Simulation summary

[r²SCAN+rVV10] adsorbate-free W(110), surface W atom (bonded to 10 W, and to 2 C of the adsorbate; level with the adsorbate-free surface's top heavy atom; one of 2 alike) beside intact adsorbed HfCp(NMe2)3, coverage = 0.88/nm2 (remark: partly dissociated, with a bond stretched by over 18%): shortest W–W bond length = 2.67 Å, longest W–W bond length = 3.25 Å, substrate–adsorbate bond distance d(W–C) = 2.29 Å